Relaxed structures from a DFT study of Au on Ga's site at the As core of the perfect 60° dislocation in GaAs (F-43m)

They can include metastable forms and reference structures, such as a clean host or a free molecule. Learned potentials proposed many of the starting structures, and made any amorphous part.

The defect in the dipole's cell (As288AuGa287), relaxed in r2SCAN:
576
Lattice="18.9511 -19.7375 -0.8986 22.6495 19.7375 0.508 0 0 16.0337" pbc="T T T"
As 24.813 -0.425 -0.206
As 23.008 -3.697 0.033
Ga 18.333 -2.871 0.025
Ga 25.315 -2.861 0.032
As 16.098 -3.747 0.114
As 20.665 -16.865 0.191
Ga 23.055 -16.04 0.17
As 23.199 -13.564 0.229
As 25.605 -10.262 0.243
Ga 20.928 -9.447 0.226
As 20.87 -6.984 0.174
As 27.955 -6.909 0.222
Ga 16.263 -6.19 0.231
Ga 23.175 -6.16 0.156
As 30.335 -3.427 0.199
Ga 16.132 -16.042 0.254
As 16.284 -13.589 0.313
Ga 25.557 -12.754 0.257
Ga 18.586 -12.74 0.258
As 18.625 -10.282 0.265
Ga 27.951 -9.428 0.287
Ga 30.298 -5.983 0.284
Ga 14.07 -9.485 0.371
As 14.01 -7.062 0.374
Ga 11.654 -3.043 0.426
As 11.783 -10.285 0.486
Ga 32.878 -2.736 0.495
As 11.163 -0.69 0.477
Ga 9.47 -6.356 0.596
As 40.442 -0.439 0.644
As 7.164 -7.051 0.706
As 9.462 -3.976 0.698
As 33.505 -0.318 0.731
Ga 35.917 0.44 0.684
Ga 5.181 -2.851 0.836
As 36.469 2.861 0.825
Ga 34.445 7.045 0.943
As 5.75 -0.447 1.034
Ga 8.212 0.292 1.007
Ga 1.223 0.435 1.011
Ga 32.14 3.968 0.998
As 32.133 6.357 1.047
As 8.835 2.743 1.143
As 29.903 3.109 1.136
Ga 29.814 10.281 1.149
Ga 27.562 7.075 1.234
As 27.523 9.495 1.247
Ga 11.336 3.458 1.293
As 11.316 6.013 1.272
Ga 13.647 6.933 1.344
As 13.657 9.455 1.288
Ga 22.975 10.284 1.345
Ga 25.337 13.59 1.321
Ga 25.442 3.746 1.418
As 18.404 6.159 1.422
As 25.313 6.19 1.353
Ga 20.71 6.987 1.41
As 20.671 9.447 1.377
Ga 16.002 10.278 1.356
As 23.032 12.739 1.37
As 16.065 12.765 1.357
Ga 18.427 13.559 1.392
As 18.628 16.022 1.448
As 25.514 16.039 1.396
Ga 21.007 16.863 1.446
As 16.25 2.841 1.497
As 23.206 2.865 1.518
Ga 18.55 3.695 1.514
As 14.457 -0.531 1.659
Ga 16.68 0.396 1.734
As 21.351 -0.431 1.791
As 28.267 -0.352 1.787
Ga 23.61 0.427 1.758
As 19.515 -3.709 2.049
Ga 21.79 -2.871 2.009
As 26.599 -3.648 2.079
Ga 14.934 -2.925 2.107
Ga 28.945 -2.765 2.132
Ga 30.267 0.905 2.068
As 17.212 -16.887 2.244
Ga 19.55 -16.026 2.202
Ga 22.045 -12.735 2.231
As 22.093 -10.266 2.23
Ga 24.42 -9.442 2.233
As 17.418 -7.008 2.235
As 24.383 -6.966 2.174
Ga 19.695 -6.165 2.171
Ga 26.711 -6.128 2.2
As 19.715 -13.565 2.253
Ga 15.189 -12.741 2.329
As 29.116 -10.313 2.311
Ga 17.485 -9.458 2.274
As 31.475 -6.882 2.318
As 15.206 -10.309 2.354
Ga 12.875 -6.293 2.405
As 12.763 -3.886 2.394
Ga 10.639 -9.53 2.517
Ga 33.854 -6.12 2.457
As 34.017 -3.636 2.504
As 10.612 -7.132 2.567
Ga 36.458 -2.863 2.56
Ga 6.077 -6.203 2.732
As 36.979 -0.434 2.675
Ga 39.366 0.417 2.658
As 6.17 -3.771 2.821
Ga 8.476 -3.087 2.754
Ga 32.572 0.728 2.776
Ga 35.469 3.781 2.845
As 35.546 6.201 2.919
As 2.278 -0.418 3.02
Ga 4.66 0.434 3.018
As 33.176 3.082 2.969
As 9.096 -0.726 3.1
As 5.212 2.863 3.091
Ga 7.659 3.621 3.126
Ga 30.997 7.109 3.076
As 30.965 9.509 3.129
Ga 28.76 3.901 3.159
As 7.759 6.117 3.169
As 28.718 6.307 3.219
As 12.655 2.704 3.348
Ga 10.135 6.892 3.252
As 24.112 9.457 3.342
Ga 12.485 10.324 3.271
Ga 26.394 10.306 3.267
As 26.428 12.742 3.311
As 26.595 2.915 3.426
As 14.872 6.124 3.374
As 21.879 6.162 3.419
Ga 17.2 6.968 3.411
Ga 24.158 7.008 3.361
As 17.176 9.445 3.369
Ga 19.506 10.264 3.381
As 19.571 12.729 3.394
Ga 21.901 13.564 3.382
As 22.098 16.021 3.443
Ga 24.434 16.889 3.411
Ga 13.131 0.24 3.537
As 19.758 2.862 3.544
Ga 14.974 3.637 3.454
Ga 22.033 3.706 3.507
Ga 27.037 0.501 3.74
As 17.878 -0.442 3.789
As 24.816 -0.428 3.802
Ga 20.142 0.417 3.76
As 23.009 -3.699 4.041
Ga 18.336 -2.876 4.035
Ga 25.316 -2.864 4.041
As 16.1 -3.747 4.125
As 20.65 -16.859 4.204
Ga 23.027 -16.02 4.194
As 23.19 -13.552 4.239
As 25.603 -10.263 4.246
Ga 20.927 -9.45 4.233
As 20.87 -6.988 4.182
As 27.955 -6.913 4.228
Ga 16.268 -6.194 4.243
Ga 23.174 -6.161 4.162
As 30.335 -3.43 4.206
Ga 16.132 -16.041 4.262
As 16.28 -13.586 4.323
Ga 25.551 -12.755 4.26
Ga 18.584 -12.742 4.265
As 18.623 -10.284 4.273
Ga 27.95 -9.433 4.292
Ga 30.297 -5.986 4.29
Ga 14.081 -9.517 4.377
As 14.028 -7.101 4.375
Ga 11.649 -3.059 4.404
As 11.796 -10.321 4.484
Ga 32.878 -2.737 4.501
As 11.14 -0.69 4.49
Ga 9.47 -6.398 4.6
As 7.156 -7.064 4.71
As 9.469 -4.014 4.711
As 40.431 -0.439 4.657
As 33.505 -0.317 4.737
Ga 35.917 0.444 4.688
Ga 5.159 -2.865 4.843
As 36.467 2.866 4.833
Ga 34.451 7.016 4.947
As 5.685 -0.444 5.049
Ga 8.099 0.321 5.03
Ga 1.205 0.441 5.03
Ga 32.14 3.96 5.005
As 29.903 3.101 5.144
As 32.134 6.346 5.054
As 8.802 2.734 5.157
Ga 27.56 7.068 5.241
Ga 29.812 10.266 5.155
Ga 11.325 3.436 5.298
As 11.308 5.995 5.286
As 13.653 9.444 5.298
As 27.519 9.487 5.254
Ga 25.327 13.584 5.33
Ga 25.442 3.742 5.425
As 18.397 6.149 5.43
As 25.31 6.185 5.36
Ga 13.643 6.92 5.354
Ga 20.704 6.98 5.418
As 20.664 9.441 5.385
Ga 15.998 10.271 5.365
Ga 22.969 10.278 5.353
As 23.023 12.734 5.378
As 16.062 12.76 5.366
Ga 18.424 13.556 5.402
As 25.494 16.036 5.403
As 16.236 2.831 5.505
As 23.206 2.861 5.524
Ga 18.543 3.684 5.523
As 18.623 16.019 5.459
Ga 21 16.862 5.46
As 14.372 -0.537 5.718
Ga 16.633 0.383 5.749
As 21.355 -0.437 5.795
As 28.268 -0.355 5.795
Ga 23.613 0.424 5.764
Ga 21.79 -2.877 6.02
As 19.514 -3.714 6.06
As 26.6 -3.65 6.087
Ga 14.944 -2.928 6.121
Ga 28.947 -2.766 6.14
Ga 30.27 0.899 6.077
Ga 19.544 -16.022 6.219
Ga 22.041 -12.73 6.246
As 22.091 -10.263 6.239
Ga 24.417 -9.436 6.236
As 17.418 -7.014 6.247
As 24.383 -6.963 6.179
Ga 19.696 -6.17 6.182
Ga 26.712 -6.128 6.207
As 17.207 -16.886 6.255
As 19.712 -13.562 6.264
Ga 15.188 -12.742 6.346
As 29.115 -10.312 6.318
Ga 17.484 -9.463 6.285
As 31.473 -6.882 6.325
As 12.789 -3.937 6.343
As 15.204 -10.308 6.378
Ga 12.886 -6.345 6.393
Ga 10.648 -9.584 6.51
As 10.628 -7.197 6.546
Ga 33.852 -6.12 6.464
As 34.013 -3.636 6.512
Ga 36.451 -2.863 6.569
Ga 6.06 -6.237 6.737
Ga 8.413 -3.167 6.739
As 36.968 -0.433 6.682
Ga 39.349 0.42 6.666
As 6.115 -3.806 6.83
Ga 32.575 0.728 6.786
Ga 35.469 3.782 6.86
As 35.544 6.204 6.94
As 2.264 -0.412 7.037
Ga 4.637 0.454 7.05
As 33.175 3.082 6.98
As 8.843 -0.766 7.119
As 5.193 2.879 7.106
Ga 7.632 3.639 7.142
Ga 30.995 7.095 7.082
As 30.963 9.492 7.134
Ga 28.759 3.893 7.167
As 7.751 6.129 7.175
As 28.715 6.298 7.226
Ga 10.13 6.895 7.261
As 24.105 9.45 7.349
Ga 12.484 10.323 7.279
Ga 26.387 10.293 7.273
As 26.412 12.727 7.319
As 12.635 2.722 7.394
As 26.593 2.91 7.435
As 14.867 6.119 7.387
As 21.877 6.158 7.426
Ga 17.201 6.963 7.421
Ga 24.156 7.002 7.368
As 17.175 9.441 7.378
Ga 19.506 10.262 7.39
As 19.57 12.728 7.403
Ga 21.901 13.563 7.393
Ga 24.435 16.889 7.429
As 19.761 2.858 7.549
Ga 14.987 3.633 7.474
Ga 22.035 3.703 7.512
As 22.099 16.021 7.455
Ga 13.183 0.316 7.689
Ga 27.038 0.497 7.747
As 17.882 -0.445 7.782
As 24.818 -0.431 7.809
Ga 20.147 0.413 7.757
Ga 18.334 -2.878 8.047
Ga 25.318 -2.866 8.049
As 16.096 -3.754 8.136
As 23.011 -3.703 8.051
As 20.65 -16.858 8.216
Ga 23.033 -16.019 8.234
As 25.601 -10.247 8.25
Ga 20.928 -9.451 8.244
As 20.872 -6.989 8.192
As 27.956 -6.907 8.235
Ga 23.177 -6.165 8.172
As 30.335 -3.427 8.214
As 11.015 -0.901 8.239
Ga 16.131 -16.043 8.275
As 16.282 -13.589 8.336
As 23.19 -13.548 8.25
Ga 18.585 -12.743 8.279
Ga 25.546 -12.731 8.27
As 18.625 -10.286 8.285
Ga 27.951 -9.425 8.3
Ga 16.263 -6.2 8.252
Ga 30.299 -5.982 8.298
Ga 14.071 -9.499 8.398
As 14.012 -7.077 8.406
Ga 11.641 -3.268 8.355
As 11.785 -10.301 8.517
Ga 32.878 -2.736 8.51
Ga 9.472 -6.53 8.575
As 9.458 -4.167 8.627
As 7.142 -7.102 8.71
As 40.414 -0.437 8.662
As 33.505 -0.317 8.748
Ga 35.917 0.443 8.701
As 36.467 2.864 8.845
Ga 5.169 -2.863 8.871
Ga 1.178 0.446 9.042
Ga 32.14 3.963 9.017
Ga 34.448 7.031 8.968
As 5.642 -0.421 9.084
Ga 7.994 0.428 9.128
As 32.132 6.351 9.067
As 8.784 2.792 9.175
As 29.903 3.105 9.155
Ga 27.555 7.056 9.249
Ga 29.8 10.236 9.161
As 11.304 6.022 9.302
As 13.654 9.452 9.306
As 27.509 9.472 9.261
Ga 25.333 13.587 9.343
Ga 11.343 3.479 9.36
Ga 25.44 3.738 9.433
As 18.404 6.156 9.439
As 25.306 6.18 9.369
Ga 13.649 6.93 9.37
Ga 20.711 6.985 9.426
As 20.669 9.445 9.394
Ga 16 10.275 9.373
Ga 22.974 10.281 9.363
As 23.029 12.737 9.388
As 16.062 12.763 9.373
Ga 18.423 13.557 9.41
As 25.502 16.04 9.421
As 16.256 2.842 9.517
As 23.204 2.859 9.533
Ga 18.559 3.692 9.529
As 18.619 16.021 9.467
Ga 20.995 16.862 9.469
As 14.414 -0.528 9.733
Ga 16.666 0.396 9.741
As 21.357 -0.438 9.797
As 28.269 -0.354 9.805
Ga 23.614 0.423 9.77
Ga 21.791 -2.877 10.026
As 19.515 -3.714 10.068
As 26.601 -3.649 10.096
Ga 14.915 -2.945 10.116
Ga 28.947 -2.765 10.149
Ga 30.268 0.903 10.088
Ga 19.546 -16.025 10.233
As 24.385 -6.965 10.192
Ga 19.696 -6.17 10.189
Ga 26.713 -6.127 10.217
As 17.208 -16.887 10.267
As 19.716 -13.564 10.276
Ga 22.046 -12.73 10.261
As 22.094 -10.263 10.251
As 29.119 -10.291 10.326
Ga 17.485 -9.462 10.294
Ga 24.421 -9.44 10.252
As 17.418 -7.013 10.255
As 31.476 -6.872 10.333
Ga 15.187 -12.739 10.355
As 15.203 -10.305 10.387
Ga 12.861 -6.285 10.424
As 12.73 -3.865 10.42
As 9.69 -0.871 10.379
Ga 10.639 -9.535 10.549
Ga 33.856 -6.115 10.474
As 34.016 -3.632 10.521
As 10.605 -7.136 10.603
Ga 8.605 -3.142 10.643
Ga 36.454 -2.861 10.58
Ga 6.105 -6.187 10.735
As 36.972 -0.433 10.695
Ga 39.356 0.419 10.684
As 6.25 -3.749 10.809
Ga 32.573 0.728 10.796
Ga 35.468 3.783 10.87
As 2.231 -0.415 11.037
As 33.175 3.083 10.99
As 35.544 6.204 10.951
Ga 4.594 0.452 11.097
As 5.222 2.875 11.126
Ga 30.997 7.107 11.096
As 30.963 9.507 11.149
Ga 7.668 3.686 11.198
Ga 28.76 3.9 11.178
As 7.753 6.174 11.177
As 28.717 6.306 11.237
Ga 10.133 6.925 11.283
Ga 12.489 10.337 11.288
Ga 26.404 10.314 11.282
As 26.449 12.753 11.323
As 12.687 2.738 11.396
As 26.595 2.915 11.444
As 14.884 6.142 11.396
As 21.884 6.165 11.436
Ga 17.211 6.978 11.429
Ga 24.163 7.012 11.377
As 17.182 9.454 11.386
As 24.12 9.462 11.359
Ga 19.511 10.268 11.398
As 19.572 12.732 11.411
Ga 21.902 13.564 11.402
Ga 24.427 16.888 11.44
Ga 15.001 3.659 11.476
Ga 22.039 3.71 11.522
As 22.094 16.02 11.463
As 19.765 2.865 11.561
Ga 13.168 0.278 11.662
As 17.893 -0.437 11.785
As 24.817 -0.428 11.817
Ga 20.155 0.418 11.76
Ga 27.038 0.501 11.757
Ga 18.327 -2.874 12.047
As 16.088 -3.749 12.137
As 23.01 -3.7 12.059
Ga 25.317 -2.864 12.057
As 20.658 -16.862 12.227
Ga 23.043 -16.024 12.231
As 20.871 -6.987 12.201
As 27.956 -6.905 12.246
Ga 23.177 -6.163 12.181
As 30.335 -3.425 12.224
Ga 16.131 -16.041 12.284
As 16.283 -13.587 12.344
As 23.198 -13.552 12.263
Ga 18.586 -12.742 12.287
Ga 25.558 -12.741 12.29
As 18.626 -10.284 12.293
As 25.605 -10.252 12.269
Ga 20.929 -9.449 12.254
Ga 27.951 -9.422 12.313
Ga 16.262 -6.194 12.257
Ga 30.299 -5.98 12.308
Ga 14.071 -9.49 12.402
As 14.01 -7.067 12.409
Ga 11.633 -2.995 12.449
As 11.043 -0.618 12.367
As 11.787 -10.298 12.527
Ga 32.878 -2.735 12.52
Ga 9.461 -6.312 12.617
As 7.165 -7.037 12.728
As 9.444 -3.914 12.742
As 40.427 -0.438 12.68
Ga 35.916 0.443 12.711
Ga 5.183 -2.902 12.845
As 33.504 -0.316 12.757
As 36.467 2.864 12.854
As 5.703 -0.525 12.987
Au 7.863 0.621 13.031
Ga 32.14 3.965 13.026
Ga 34.447 7.034 12.976
Ga 1.199 0.439 13.065
As 8.925 2.85 13.137
As 32.133 6.353 13.077
As 29.903 3.107 13.165
Ga 29.818 10.291 13.172
Ga 11.372 3.528 13.334
As 11.338 6.061 13.304
Ga 27.564 7.08 13.258
As 13.666 9.474 13.314
As 27.527 9.501 13.272
Ga 25.335 13.576 13.344
Ga 25.444 3.748 13.442
As 18.407 6.163 13.448
As 25.315 6.193 13.378
Ga 13.663 6.961 13.376
Ga 20.713 6.989 13.435
As 20.671 9.447 13.402
Ga 16.009 10.288 13.382
Ga 22.975 10.28 13.371
As 23.031 12.733 13.393
As 16.068 12.773 13.383
Ga 18.429 13.563 13.42
As 25.515 16.017 13.408
As 16.258 2.853 13.526
As 23.208 2.867 13.542
Ga 18.558 3.7 13.541
As 18.625 16.024 13.477
Ga 21 16.864 13.481
As 14.472 -0.514 13.701
As 21.356 -0.432 13.807
As 28.267 -0.352 13.815
Ga 16.695 0.412 13.753
Ga 23.614 0.428 13.778
Ga 21.787 -2.872 14.032
As 19.511 -3.709 14.072
As 26.6 -3.647 14.106
Ga 14.932 -2.922 14.129
Ga 30.267 0.905 14.098
Ga 19.548 -16.025 14.236
As 24.385 -6.964 14.202
Ga 19.694 -6.165 14.196
Ga 26.713 -6.126 14.227
Ga 28.947 -2.763 14.158
As 17.21 -16.888 14.273
As 19.717 -13.564 14.282
Ga 22.047 -12.73 14.265
As 22.094 -10.262 14.26
As 29.12 -10.296 14.337
Ga 17.484 -9.458 14.301
Ga 24.421 -9.439 14.262
As 17.417 -7.009 14.261
As 31.476 -6.873 14.343
Ga 15.187 -12.735 14.36
As 15.203 -10.301 14.39
Ga 12.865 -6.262 14.423
As 12.75 -3.847 14.417
Ga 10.635 -9.504 14.54
Ga 33.855 -6.115 14.483
As 34.016 -3.632 14.53
As 10.602 -7.101 14.588
Ga 36.454 -2.862 14.588
As 36.972 -0.434 14.703
Ga 39.355 0.418 14.692
Ga 6.095 -6.176 14.762
As 6.205 -3.746 14.845
Ga 8.486 -2.922 14.816
Ga 32.573 0.729 14.805
Ga 35.468 3.784 14.878
As 9.2 -0.582 15.026
As 2.312 -0.421 15.039
Ga 4.728 0.405 15.024
As 33.175 3.083 14.998
As 35.545 6.206 14.957
As 5.255 2.85 15.103
Ga 7.716 3.637 15.132
Ga 30.998 7.118 15.101
Ga 28.76 3.906 15.186
As 7.767 6.136 15.199
As 28.719 6.313 15.245
As 30.965 9.521 15.155
Ga 10.14 6.916 15.283
Ga 12.489 10.335 15.298
Ga 26.402 10.318 15.293
As 26.443 12.754 15.336
As 12.669 2.72 15.378
As 14.881 6.136 15.401
As 21.884 6.167 15.444
Ga 17.206 6.976 15.438
Ga 24.164 7.015 15.387
As 17.182 9.453 15.395
As 24.12 9.463 15.367
Ga 19.512 10.269 15.407
As 19.578 12.734 15.419
Ga 21.909 13.567 15.408
Ga 24.459 16.889 15.434
As 26.595 2.919 15.453
Ga 14.981 3.647 15.486
Ga 22.038 3.712 15.531
As 22.115 16.023 15.466
Ga 13.149 0.245 15.588
As 19.765 2.867 15.57
As 17.901 -0.434 15.802
Ga 20.159 0.421 15.776
Ga 27.035 0.503 15.766
